Calculated properties

Calculations on a Ga atom (bonded to 4 O; 3.80 Å from the defect) at interstitial H (charge +1; as a hydroxyl; nearest metals Zn at 2.3 Å, Zn at 2.4 Å, Zn at 2.5 Å, In at 2.5 Å and In at 2.7 Å) in am-InGaZnO4 with HSE06 on r2SCAN geometries (remark: such values missed their lab check; a learned potential made the glass) yield a quadrupole coupling C_Q of ⁷¹Ga of 18.8 MHz.